Simulation summary

Compound & Space group & Theory & Rms displacement at 298 K (Rb, c) [Å] & Rms displacement at 298 K (Rb, perpendicular to c) [Å] & Rms displacement at 298 K (K, c) [Å] & Rms displacement at 298 K (K, perpendicular to c) [Å] & Rms displacement at 298 K (B, c) [Å] & Rms displacement at 298 K (B, perpendicular to c) [Å] \\
\hline
ordered Rb$_{0.5}$K$_{0.5}$BH$_{4}$ & R-3m & DFT (r2SCAN) & 0.169 & 0.159 & 0.159 & 0.164 & 0.166 & 0.157 \\